Compound, Space group, System, Method, Remark, Result
ZrB2, P6/mmm, "C migration by the interstitial mechanism, on the way C takes a site of B and pushes that atom out, at the highest saddle for diffusion within the (001) plane, C next to 2 B, host B displaced off the lattice sites", r2SCAN, "rough, from a coarse k-mesh", relaxation volume 11.3 Å³
"hydroxylated monoclinic ZrO2(001), with 7.5 bridging OH per nm²", -, "Al atom (in C4H10Al; bonded to 2 C, and to 2 O of the surface) of the adsorbed product of the step O-H* + AlEt3 → O-AlEt2* + C2H6, coverage 0.93 per nm²", r2SCAN on r2SCAN+rVV10 geometries, the product may have lower forms, "Bader charge of Al (ground state) 2.35 e; Bader charge of Al (with the core hole, counting its charge) 2.54 e; adsorbate's gain of Bader electrons with the core hole (which overstates the charge transfer) 0.26"
reaction of adsorbed Si₂H₆ with adsorbed bromine to form adsorbed SiH₃SiH₂ and adsorbed HBr on Mo/Si-terminated tetragonal MoSi₂(110), -, -, harmonic transition-state theory on optB88-vdW//rev-vdW-DF2, the same calculation in rev-vdW-DF2 missed its lab check on barriers; an adsorbate has partly split, "log10 of the forward rate constant in s⁻¹ (200 °C, per site at unit coverages) 1.0; log10 of the forward rate constant in s⁻¹ (300 °C, per site at unit coverages) 3.1; log10 of the forward rate constant in s⁻¹ (400 °C, per site at unit coverages) 4.6; log10 of the backward rate constant in s⁻¹ (300 °C, per site at unit coverages) 11.8"
amorphous In-Ga-Zn-O (In:Ga:Zn = 2:3:1), -, "H atom (of a hydroxyl; nearest O at 0.971 and 2.47 Å; its O has Ga at 2.18 Å (which has 5 O), In at 2.21 Å (6 O), In at 2.45 Å (4 O)) at interstitial H (charge -1; as a hydroxyl; nearest metals Ga at 2.5 Å, In at 2.7 Å, Ga at 2.9 Å, In at 2.9 Å and Ga at 3.1 Å)", LAK on r2SCAN geometries, "such values missed their lab check, which had only other elements; a learned potential made the glass; metals trap two of the electrons, and in HSE06 such forms are almost never as stable as charge +1", quadrupole coupling C_Q of ²H 0.292 MHz; field-gradient asymmetry η 0.02
the reaction Mo(CH2CHCHCH2)3* → Mo(CH2CHCHCH2)2(CH2CHCHCH)* + H* on Mo(110), -, -, harmonic transition-state theory on optB88-vdW//rev-vdW-DF2, the same calculation in rev-vdW-DF2 missed its lab check on barriers, "log10 of the forward rate constant in s⁻¹ (200 °C) 11.8; log10 of the forward rate constant in s⁻¹ (300 °C) 12.1; log10 of the forward rate constant in s⁻¹ (400 °C) 12.2; log10 of the backward rate constant in s⁻¹ (300 °C, per site at unit coverages) 1.9"
Al₃Sc (scandium trialuminide), Pm3̄m, "tungsten atoms randomly occupying aluminum lattice sites, 4% of Al sites, equivalent to 2.9 per 100 total lattice sites", r2SCAN on PBEsol geometries, -, rough share of the projected density of states at the Fermi level (on Sc) 59 %; rough share of the projected density of states at the Fermi level (on Al) 25 %; rough share of the projected density of states at the Fermi level (on W) 16 %
amorphous In₂O₃ (a-In₂O₃), -, "In atom (bonded to 5 O; 4.00 Å from the defect) at interstitial H (charge -1; as a hydroxyl; nearest metals In at 2.6 Å, In at 2.7 Å, In at 2.7 Å, In at 2.7 Å and In at 2.9 Å)", r2SCAN, "not checked against measurements; a learned potential made the glass; it may ionize in a larger cell; metals trap two of the electrons, and in HSE06 such forms are almost never as stable as charge +1; without the cell's charged background, about 0.2 eV higher per unit of positive charge; with the core hole its sign may differ", initial-state In 1s binding-energy shift (relative to its element's mean in the defect-free film) 0.27 eV; initial-state In 1s binding-energy shift (relative to the same atom without the defect) -0.09 eV
Mo solutes at the symmetric Σ11 (113)[11̄0] tilt boundary in fcc Rh, -, "substitutional at Rh site, 2.78 solute atoms/nm²", LAK + Landauer transport, the same calculation in r2SCAN missed its lab check on pure metals' clean boundaries; the solute hardly binds there; the solute's site lies off the boundary plane; may not be converged, specific resistance added to the clean boundary's 0.094 fΩ m²; specific resistance 0.280 fΩ m²; mean electron reflection probability 40.1 %; Landauer conductance per area 1.430 ×10¹⁵ S/m²
B2H6 adsorbed on bare Ti(0001), -, "coverage 0.84 per nm², reacted: split into BH2 (on Ti), BH3 (on Ti) and H (on Ti), 3 B-H bonds opened", rev-vdW-DF2, the same calculation in r2SCAN+rVV10 missed its lab check; the program warned about an electronic state, reactive adsorption energy from the gas (negative if exothermic) -4.62 eV
CH₃F* → CH₃* + F* on Si/Ti-terminated Ti₅Si₃(0001), -, -, harmonic transition-state theory on RPBE//rev-vdW-DF2, the program warned about an electronic state, "log10 of the forward rate constant in s⁻¹ (200 °C) 7.3; log10 of the forward rate constant in s⁻¹ (300 °C) 8.3; log10 of the forward rate constant in s⁻¹ (400 °C) 9.1; log10 of the backward rate constant in s⁻¹ (300 °C, per site at unit coverages) -19.9; log10 of the reaction probability per collision from the gas (300 °C) -6.1"
CoSi₂ (cobalt disilicide), Fm3̄m, "cleavage along a (111) plane decorated with H interstitials, fluorite prototype, 2.05 H/nm² or 1 per 4 primitive cells in the plane, uncharged cell, cleavage between planes with d = 1.53 Å, Si outermost on both fracture surfaces", r2SCAN, not checked against measurements; the guest affects this cut only indirectly, change in the rigid work of separation per H atom (from the pure crystal's) -0.13 eV; peak traction (in rigid separation) 30.5 GPa; relative change in the peak traction (from the pure crystal's) -0.7 %
amorphous In-Ga oxide (In:Ga = 1:5), -, "Ga atom (bonded to 4 O at 1.84 to 1.90 Å), defect-free, quenched sample 6", r2SCAN with semicore states, such values missed their lab check; a learned potential made the glass, quadrupole coupling C_Q of ⁷¹Ga 18.0 MHz
3C-SiC, F-43m, "Fe on Si's site, charge +2, 2 unpaired electrons", HSE06 (partly with r2SCAN force constants) + T-matrix, "not checked against measurements; the defect's scattering is probably a little low; a charged defect's resonance can depend on the cell's size; leaves out scattering by the defect's spin or reorientation; from a small supercell, whose images affect the defect strongly", "lowest resonant phonon-scattering frequency (sharp or broad, from the scattering phase shifts) 6.6 THz"
"TiN(111) capped by a complete O layer occupying the sites the next N layer would take, one O in three bearing H", -, "band of the O-H stretch of hydrogen-bonded OH bonded to three Ti (the lower in wavenumber of 2 such; one mode per cell) at the reacting site after the step O-H* + MoO2Cl2 → O-MoO2Cl* + HCl, 0.9 nm² surface cell", rev-vdW-DF2, an idealized termination; the product may have lower forms, mean length of the stretching bonds 0.992 Å
amorphous In-Ga-Zn-O (In:Ga:Zn = 3:2:1), -, "O atom (neighbours Ga at 1.78 Å (which has 4 O), In at 2.12 Å (5 O), In at 2.12 Å (6 O); 2.34 Å from the defect) at interstitial H (charge -1; as H on metal; nearest metals Ga at 1.6 Å, In at 2.3 Å, Zn at 2.7 Å, In at 2.8 Å and In at 3.3 Å)", HSE06 on r2SCAN geometries, such values missed their lab check; a learned potential made the glass; usually not the lowest form at this charge, quadrupole coupling C_Q of ¹⁷O 5.62 MHz; field-gradient asymmetry η 0.46
"shorted FeCAP made of (001)-oriented Pca21 Hf₀.₅Zr₀.₅O₂ and (100)-oriented, oxygen-terminated RuO₂ electrodes", -, "8 cation planes thick, ordered alloy, rutile RuO2 strained to fit the film, abrupt single-domain model, polarization counted from cubic fluorite, with 1/2 H added for each outermost cation at its top interface, polarized toward the top interface", PBEsol with a finer k-mesh on r2SCAN+rVV10 geometries, the same calculation in HSE06 missed its lab check; an electrode reconstructed; sensitive to spin, electron barrier (interface that the polarization points away from) 3.11 eV; electron barrier (interface that the polarization points toward) 1.91 eV; hole barrier (interface that the polarization points away from) 0.92 eV; hole barrier (interface that the polarization points toward) 2.12 eV
reaction Ru(EtCp)(dmpd)* → Ru(EtCp)* + dmpd* on Ru(10-15) precovered with 5.9 CO per nm², -, "1.69 nm² cell, dmpd: 2,4-dimethylpentadienyl", optB88-vdW//rev-vdW-DF2, "the same calculation in rev-vdW-DF2 missed its lab check on clean surfaces' barriers; the barrier may be too high, as the path starts above the reactants' lowest state; any barrier to entering the layer is left out; only an estimate, as no saddle converged", energy of the transition state relative to the gas-phase reactant -3.37 eV
a-SiCN:H with 21 at.% H (modeled as Si₄₆N₃₂C₂₆H₂₈), -, "reaction Si-H + H2 → Si-H + H2 of one molecule with one Si-H bond, at one 1.46 Å bond picked as typical, with the attacked Si bonded to 1 H and 3 N, and the leaving H to 1 Si, at the transition state", r2SCAN+rVV10, the glass is a bond-switching model; other bonds change too, imaginary wavenumber with the rest of the glass held still 1122 cm-1; distance from the attacked Si to the leaving H 1.72 Å; distance from the attacked Si to the molecule's attacking H 1.64 Å; distance from the molecule's attacking H to the transferred H 1.16 Å; distance from the leaving H to the transferred H 0.95 Å
α-cristobalite SiO2(101) with 4.9 single silanols per nm², -, "band of the Si-O stretch of O bonded to Si and Zn (one mode per cell) at the reacting site after the step O-SiMe3* + ZnEt2 → O-ZnEt* + SiMe3Et (earlier: SiMe3(NMe2) binds at O-H and loses NMe2 as HNMe2), 1.6 nm² cell", r2SCAN+rVV10, not checked against measurements; the product may have lower forms, "infrared intensity (per cell, field normal to the surface) 180 km/mol"
first transition state in the aqueous cleavage of the Si-C bond of SiF3-CH2SiH3 (a cluster model of SiC or SiCO) by two HF, -, "3 further explicit waters, etchant at 1 mol/L, its parts already together, associative path; at this point: Si-F forms and H transfer", ωB97M-V/SMD//B3LYP-D4, -, Si-C Wiberg bond order (bond to the leaving group) 0.82; intrinsic atomic orbital charge on the central Si 1.98 e; intrinsic atomic orbital charge on the leaving C -1.14 e; Si-F Wiberg bond order (forming bond) 0.16
a single Ni adatom at a close-packed step of Au(100), -, -, r2SCAN+rVV10, -, energy at the step's foot relative to the terrace -0.193 eV
a-Al₂O₃/a-SiO₂ stack, -, Al atom (bonded to 3 O at 1.79 to 1.89 Å and 1 Al at 2.73 Å; 1.5 Å from the defect's centre; 2.1 Å into the amorphous Al2O3 from the interface) at an O vacancy (charge 0; 2.6 Å into the amorphous Al2O3 from the interface) in a stack, PBEsol ΔSCF on HSE06 geometries, atoms' shifts narrowly missed their lab check; one small model of the interface; the frozen core made Al's shifts 12% off in test molecules, core-level Al 2p binding-energy shift (relative to the mean line inside the amorphous Al2O3 without the defect) -0.81 eV; initial-state part of the Al 2p shift (relative to the mean line inside the amorphous Al2O3 without the defect) -0.29 eV; final-state (screening) part of the Al 2p shift (relative to the mean line inside the amorphous Al2O3 without the defect) -0.52 eV
[Cu(C₆H₄O₂)₂]³⁻ in aqueous solution, -, "roughly seesaw, singlet, ligand bound by 4 phenolic O; ligand, in any protonation state: catecholate", B3LYP-D4/C-PCM with no outer waters, -, shortest bond length from Cu to the ligand's phenolic O 1.942 Å; longest bond length from Cu to the ligand's phenolic O 2.419 Å
Si-C cleavage by F⁻(aq) in SiF₃-CH₂Si(OH)₃ (cluster model for SiC or SiCO), -, "microsolvated by 3 extra waters, 1 mol/L etchant, associative route", ωB97M-V/C-PCM//B3LYP-D4, this method missed its lab check; the change with temperature is unreliable, "log10 of the Eyring rate per bond in s⁻¹ (80 °C, 1 mol/L of etchant) -5.7"
β-Si₃N₄(0001) with OH and NH coverages of 6.0 and 6.0 nm⁻², -, "etch step (*N)SiF3 + HF(g) + H2O(g) → *NH + H2O(g) + SiF4(g) (HF breaking the last Si-N back bond, with H2O as the proton's relay; once the site has reacted with 2 HF), cell area 1.50 nm²", transition-state theory on rev-vdW-DF2//r2SCAN+rVV10, "r2SCAN+rVV10 missed its lab check on barriers; the adsorbed state has already changed a bond; the reference surface relaxed to a lower form; the surface is metastable, as it has a lower form", "log10 of the rate constant of crossing the barrier in s⁻¹ (from the adsorbed state, 25 °C) -7.3; log10 of the rate constant of crossing the barrier in s⁻¹ (from the adsorbed state, 250 °C) 0.8; log10 of the rate constant of crossing the barrier in s⁻¹ (from the adsorbed state, 600 °C) 5.1"
polar orthorhombic (Pca21) Hf₀.₇₅Zr₀.₂₅O₂ with Gd on 12.5% of the cation sites and compensating vacancies on 3.12% of the O sites, -, "zero stress, one Hf₂₁Zr₇Gd₄O₆₂ special quasirandom structure (SQS)", LDA, not checked against measurements, Hill bulk modulus 222 GPa; Hill shear modulus 93 GPa
vapor-phase conversion of TiF₄ and TiCl₄ into TiClF₃ and TiCl₃F by exchange of ligands, -, -, PBE0-D3(BJ)//ωB97X-D3(BJ), not checked against measurements; DFT didn't confirm the whole path, "transition-state enthalpy at 298 K (relative to the separated reactants, singlet path, step 1 of 2) -7.1 kJ/mol"
amorphous InGaZnO₄ (a-InGaZnO₄), -, "Zn atom (neighbours O at 1.86, 1.94 and 2.02 Å; nearest metal Zn at 2.84 Å; 2.21 Å from the defect) at an O vacancy with one H 3.5 Å away (charge 0; as H on metal; the missing O was bonded to 1 In, 1 Ga and 2 Zn; the metals nearest to the vacant site are Zn at 1.6 Å, Ga at 2.1 Å, Zn at 2.2 Å, Zn at 2.2 Å and Zn at 3.6 Å)", r2SCAN, not checked against measurements; a learned potential made the glass; the isotropic part lacks core polarization; this form is never the stable one in HSE06, isotropic ⁶⁷Zn hyperfine coupling 62.5 MHz; principal ⁶⁷Zn hyperfine value (smallest in size) 55.7 MHz; principal ⁶⁷Zn hyperfine value (middle in size) 57.8 MHz; principal ⁶⁷Zn hyperfine value (largest in size) 73.9 MHz
diamond-cubic germanium, Fd3̄m, "S(Ge)–Ga(Ge) complex, at the measured lattice, charge 0, spin 1/2, about C3v symmetry, nucleus: Ge with 3 Ge at 2.45 to 2.46 Å and 1 S at 2.48 Å, with the most spin, mean of 3 alike", r2SCAN on HSE06 geometries, the cell is far too small for this state; sensitive to the k-mesh, net spin on the atom (in its Voronoi cell) 0.110 electrons
ZnSe (F-43m) with a substitutional lithium concentration of 1.4×10²¹ cm⁻³ (6.25% of the zinc sublattice), -, "non-SOC calculation, ordered array of neutral impurities, host at its undoped r2SCAN lattice constants", TASK on r2SCAN geometries, not checked against measurements, "band velocity relative to the undoped band's (corrected for the array's band folding, at the Fermi surface) 0.93; spectral weight kept by the unfolded band (at the Fermi surface) 92 %; share of the band on Li (at the Fermi surface) 0.7 %; share of the band on the replaced atom before doping (at the Fermi surface) 1.5 %"
O_i point defect near the interface of a-HfO₂ on a-In₃GaZn₂O₈, -, "a-In₃GaZn₂O₈, distance to interface 2 = 4.3 Å, q = +2: bonds to 2 In + 2 Zn, q = -2: bonds to 3 In + 1 Zn", HISS, one site in one model; shallow levels aren't counted; includes a wider rearrangement of the stack; the defect moves or rebonds away from this site; its depth differs with its charge, stable charge with the Fermi level at the VBM of amorphous In3GaZn2O8 2 e; stable charge with the Fermi level at the CBM of amorphous In3GaZn2O8 -2 e
TiAlN₂, I4₁/amd, "V_Al–P complex, 3 N adjacent to P, one Ti relocated from its regular position to one of the Al sites, including the cost of creating the vacancy, reference states: gaseous P2 for P, pure Al for the removed atom", r2SCAN+rVV10 on rescaled r2SCAN geometries, not checked against measurements, solution energy (without zero-point energy) 3.86 eV; solution energy (with zero-point energy from r2SCAN) 3.91 eV